Calculations on RuFe$_{2}$LaSr$_{2}$O$_{9}$ in P-3m1, no. 164 with DFT (r2SCAN) (remark: doubtful: the cell and its end members may not have kept one structure) yield an enthalpy of mixing ΔH$_{mix}$ from the P-3m1 end members Sr$_{2}$LaFe$_{3}$O$_{9}$ and Sr$_{2}$LaRu$_{3}$O$_{9}$ of -27.93 meV/atom.
With r2SCAN+rVV10, we obtain for HfCrSi2C4 in P3m1 a maximum local spin moment of 1.923 μB.
With DFT (PBEsol), we obtain for NiPdGe in P4/nmm, no. 129 (+0.5% [110] uniaxial strain) a N(E) within ~0.2 eV of E$_{F}$ of 0.167 states/eV per atom, an E$_{strained}$ − E$_{unstrained}$ of 0.221 meV/atom and a uniaxial stress (tension positive) of 1.069 GPa.
With DFT (PBEsol), we obtain for LiAu in Pmma, no. 51 a computed band gap E$_{g}$ of 0.00 eV.
With DFT (PBEsol), we obtain for SnInSb in P3m1, no. 156 an elastic-constant Debye temperature T$_{D}$ of 200.2 K.
With hybrid DFT (HSE06), we obtain for CsRbTe in P4/nmm, no. 129 a computed band gap E$_{g}$ of 2.34 eV.
Calculations on TiTa$_{2}$N$_{3}$ in P-62c, no. 190 with WC yield a computed band gap E$_{g}$ of 0.00 eV.
With DD-r2SCANH, we obtain for Au$_{3}$La$_{3}$Sb$_{2}$AsH$_{3}$ in R3, no. 146 a computed band gap E$_{g}$ of 0.72 eV.
Calculations on IrLaNaSr$_{2}$ in P4/mmm, no. 123 (lattice fixed to that of Sr$_{2}$CaLaIr) with BLYP yield a N(E) within ~0.2 eV of E$_{F}$ of 0.581 states/eV per atom.
With PET-OMat-S (machine-learned potential), we obtain for AlGaNAs in P3m1, no. 156 (under 9 GPa) a volume per atom of 15.6 Å³/atom.
With vdW-DF, we obtain for InRbCs$_{2}$F$_{6}$ in R-3, no. 148 (remark: doubtful) a m$_{h}$* (harmonic average over directions) of 6.329 m₀.
With HSE06@PBE, we obtain for BiSeCl in P6$_{3}$mc, no. 186 (lattice fixed to that of BiTeCl) a computed band gap E$_{g}$ of 1.82 eV.
With rVV10, we obtain for Bi$_{7}$SbSe$_{12}$ in Pm, no. 6 a modulus of rigidity (Hill average) of 11.72 GPa, an isotropic Young's modulus in the Voigt–Reuss–Hill (VRH) scheme of 31.24 GPa, a maximum zone-centre phonon frequency ω$_{max}$ of the modelled cell of 187.2 cm^-1, an enthalpy of mixing ΔH$_{mix}$ from the Pnma end members Sb$_{2}$Se$_{3}$ and Bi$_{2}$Se$_{3}$ of -0.065 meV/atom and a Poisson's ratio (Voigt–Reuss–Hill average) of 0.333.
Calculations on KBSiS4 in I-4 with SevenNet-l3i5 (machine-learned potential) yield a min. optical phonon freq. at Γ (imag. as negative) of 62.77 cm^-1.
With DFT (r2SCAN), we obtain for monoclinic WP$_{2}$ (+3% [100] uniaxial strain) a largest P–ligand distance in the first coordination shell of 2.784 angstrom and an average lateral strain of -0.561 %.
With DFT (LDA), we obtain for TaScN$_{2}$O in Pmc2$_{1}$, no. 26 a m$_{h}$* (harmonic average over directions) of 0.664 m₀.
Calculations on InGaAl2P4 in Cm (-4.5% biaxial strain in the (001) plane, other dimensions held) with DFT (PBEsol) yield an E$_{strained}$ − E$_{unstrained}$ of 56.77 meV/atom and an average in-plane normal stress (+ tensile, − compressive) of -10.29 GPa.
Calculations on CuCa$_{2}$N$_{2}$ in I4/mmm, no. 139 with DFT (r2SCAN) yield a phonon resistivity ρ$_{ph}$ perpendicular to c at T = 300 K of 24.69 μΩ cm, a c-axis resistivity due to electron-phonon scattering at 300 K of 31.62 μΩ cm, an electron-phonon mass enhancement parameter λ of 0.173 and an electronic MFP λ$_{e}$ (T = 300 K) of 7.899 nm.
With PET-MAD-S 1.6 (machine-learned potential), we obtain for LiNaTe in P4$_{2}$/mmc, no. 131 an E$_{form}$ of -1.13 eV atom⁻¹.
With DFT (PBEsol), we obtain for BiLu$_{2}$SbO$_{8}$ in C2, no. 5 (remark: doubtful) an ε(0) of 18.7.
Calculations on Ti$_{3}$Y in Cmcm, no. 63 with mBEEF (remark: doubtful: it includes the strain energy of another functional's geometry) yield an E$_{form}$ of 0.24 eV atom⁻¹.
Calculations on Cu$_{2}$ScLaO$_{2}$Te$_{2}$ in P4mm, no. 99 with DFT (r2SCAN) (remark: doubtful: the cell is unstable against strain in DFT) yield an elastic stiffness coefficient c$_{11}$ of 155.2 GPa, an elastic stiffness coefficient c$_{12}$ of 43.28 GPa, an elastic stiffness coefficient c$_{13}$ of 52.23 GPa, an elastic stiffness coefficient c$_{33}$ of 104.8 GPa and an elastic stiffness coefficient c$_{44}$ of -33.09 GPa.
Calculations on Sr3GeN3 in R-3 with DFT (PBEsol) yield a B$_{0}$ of 69 GPa.
Calculations on Nb in Fddd (at 9 GPa) with GAM (remark: without LO-TO splitting) yield a highest phonon wavenumber at q = 0 (without LO–TO splitting) of 264 cm^-1.
With DFT (PBEsol), we obtain for AuLaAs in P3m1, no. 156 an elastic-constant Debye temperature T$_{D}$ of 241.8 K.
Calculations on Hf5Te in C2/m with DFT (r2SCAN) yield an E$_{form}$ of -0.16 eV atom⁻¹.
Calculations on CoSr$_{2}$BaSi$_{2}$O$_{8}$ in P-3m1, no. 164 with hybrid DFT (HSE06) yield a density of 4.990 g/cc, a nearest-neighbor distance averaged over all atoms of 1.849 angstrom, a unit-cell edge length a of 5.511 angstrom, a c-axis length of 7.030 angstrom and a Co-site bond length averaged over the 6 nearest neighbours of 2.104 angstrom.
With r2SCAN+D3(BJ), we obtain for ordered CdS$_{0.8}$Te$_{0.2}$ in R3m, no. 160 (remark: doubtful: it includes the strain energy of another functional's geometry) an E$_{form}$ of -0.73 eV atom⁻¹.
Calculations on ordered Hf$_{0.8}$Zr$_{0.2}$ in I4/m, no. 87 with DFT (r2SCAN) yield an E$_{form}$ of 0.08 eV atom⁻¹.
With DFT (PBEsol), we obtain for SnCsBr$_{3}$ in R-3c, no. 167 a computed band gap E$_{g}$ of 0.48 eV.
With DFT (PBEsol), we obtain for SbTeSe in C2/m, no. 12 a volume per atom of 29.0 Å³/atom.
With DFT (PBEsol), we obtain for ordered Cu$_{2}$HgSi$_{0.5}$Ge$_{0.5}$S$_{4}$ in Pm, no. 6 (uniaxial [100] strain of +1%, laterally clamped) a computed band gap E$_{g}$ of 0.26 eV.